{"formula": "ZnIr2B2", "sg": "No. 139", "case": "geometry optimized at the r²SCAN level", "xc": "DFT (PBEsol)", "a-axis ρ₀λ figure of merit in the constant-mean-free-path approximation [×10⁻¹⁶ Ω m²]": 25.1, "ρ₀λ product along c (constant mean free path approximation) [×10⁻¹⁶ Ω m²]": 125, "ρλ product (constant mean free path, from the direction-averaged conductivity) [×10⁻¹⁶ Ω m²]": 34.2}
{"formula": "amorphous indium gallium oxide with an atomic In:Ga ratio of 1:5", "case": "H atom (neighbours Ga at 1.57 Å (which has 3 O); nearest O at 2.66 and 2.73 Å) at an O vacancy holding one H (charge 0; as H on metal; the missing O was bonded to 1 In and 2 Ga; nearest metals Ga at 1.9 Å, In at 2.1 Å, Ga at 2.1 Å, Ga at 3.1 Å and Ga at 3.6 Å)", "xc": "DFT (r2SCAN)", "remark": "not checked against measurements; a learned potential made the glass; this form is never the stable one in HSE06", "isotropic hyperfine coupling a_iso(¹H) [MHz]": 69.7, "smallest-magnitude principal value of the ¹H hyperfine tensor [MHz]": 63.8, "middle eigenvalue of the ¹H hyperfine matrix (ordered by magnitude) [MHz]": 65.2, "¹H hyperfine interaction along the principal axis of strongest coupling [MHz]": 80.3}
{"formula": "bare NiSi(010), in the setting Pnma, whose b is the shortest axis", "case": "N atom (bonded to H, C and N, and to Ni of the surface) of intact adsorbed benzotriazole, coverage 0.89 per nm²", "xc": "RPBE ΔSCF on r²SCAN+rVV10 geometries", "remark": "its lab check passed, but had no case like this; the thin slab distorts; the surface is metastable, as it has a lower form", "BE(N 1s) relative to the Fermi edge with single-line experimental calibration [eV]": 400.40}
{"formula": "ZrAl3-type TlPd3", "sg": "No. 139", "case": "geometry optimized at the r²SCAN level", "xc": "LAK + Boltzmann transport with a constant mean free path", "remark": "the same calculation in r2SCAN missed its lab check", "ordinary RH at 295 K (H ∥ a, low-field limit, negative if electron-like) [×10⁻¹⁰ m³/C]": 15.9, "ordinary Hall coefficient R0 in the low-field limit (T = 295 K, H ∥ c, negative for electrons) [×10⁻¹⁰ m³/C]": 2.13, "ordinary RH at 295 K (low-field limit, directional average, negative if electron-like) [×10⁻¹⁰ m³/C]": 11.3}
{"formula": "Si(100)-(2×1):Cl with one Cl on each dimer atom", "case": "etch step (*Si)2SiCl2 → the surface without it + SiCl2(g) (SiCl2 leaving; once the site has reacted with 1 HCl), cell area 1.18 nm²", "xc": "rev-vdW-DF2//r²SCAN+rVV10", "remark": "r2SCAN+rVV10 missed its lab check on barriers; includes the strain of a crowded layer", "Ea [eV]": 2.01, "reverse barrier from the adsorbed products [eV]": 0.18, "largest cumulative energy rise from any state to a later one on the reaction and desorption pathway [eV]": 2.36}
{"formula": "amorphous SiOCN with 11% H (modelled as Si40O40N18C10H14)", "case": "reaction Si-N + HCl → Si-Cl + H-N of one molecule with one Si-N bond, at one 1.69 Å bond picked for a low transition state, with the attacked Si bonded to 2 O and 2 N, and the leaving N to 1 H and 2 Si at angles of 117° and 135° to the bond, with the molecule beside it, before it reacts", "xc": "r²SCAN+rVV10", "remark": "the glass is a bond-switching model", "net Bader charge of the silicon atom under attack [e]": 3.18, "atoms-in-molecules (AIM) net charge of the leaving nitrogen [e]": -1.98, "partial charge (Bader) on the molecule's Cl [e]": -0.40, "net atomic charge of the transferred H from Bader analysis [e]": 0.38}
{"formula": "SiH2/CoSi2(111) adsorption system, bare substrate with Si-Co-Si trilayer termination", "case": "undissociated, 0.91 molecules/nm²", "xc": "RPBE", "min. d(Si–Co), adsorbate Si to surface Co [Å]": 2.29}
{"formula": "theta-tantalum mononitride", "sg": "No. 187", "case": "vanadium on the Ta site", "xc": "DFT (r2SCAN)", "remark": "a doubtful electronic state; not checked against measurements", "P_min, lowest principal value of the elastic dipole tensor Pij (P > 0 for expansion) [eV]": -10.8, "second-largest principal component of the elastic dipole tensor (positive if the defect expands the lattice) [eV]": -7.5, "largest eigenvalue of the defect force-dipole tensor (positive when the defect expands the lattice) [eV]": -7.5}
{"formula": "4H-silicon carbide", "case": "C_i–B_C pair, 4H polytype, charge 0, spin 1/2, on the quasi-cubic site of C, about Cs symmetry, nucleus: Si with 4 C at 1.91 to 1.94 Å, 2.49 Å from the atom with the most spin", "xc": "DD-PBE0 on HSE06 geometries", "remark": "this charge is never the stable one", "Voronoi atomic spin population ρ [electrons]": 0.034}
{"formula": "bare monoclinic HfO2(001)", "case": "etch step *OH + *OH → *O + H2O(g) (H2O forming from OH and a neighbouring OH; once the site has reacted with 2 HBr), 1.06 nm² cell", "xc": "RPBE//r²SCAN+rVV10", "remark": "not checked against measurements; the initial surface may have a lower form; the surface is metastable, as it has a lower form", "overall reaction energy to the desorbed products [eV]": 1.06}
{"formula": "amorphous gallium zinc oxide with an atomic Ga:Zn ratio of 1:1", "case": "Ga atom (bonded to 4 O; 3.79 Å from the defect) at an O vacancy holding two H (charge 0; as two H on metals; the missing O was bonded to 2 Ga and 1 Zn; nearest metals Ga at 1.8 Å, Zn at 1.9 Å, Ga at 2.2 Å, Zn at 3.2 Å and Ga at 3.2 Å)", "xc": "LAK on r²SCAN geometries", "remark": "such values missed their lab check; a learned potential made the glass", "⁷¹Ga quadrupolar coupling constant C_Q [MHz]": 5.6}
{"formula": "gaseous PtO", "case": "name: platinum monoxide", "xc": "ωB97M-V//ωB97X-D3(BJ)", "spin multiplicity of the lowest electronic state": 3}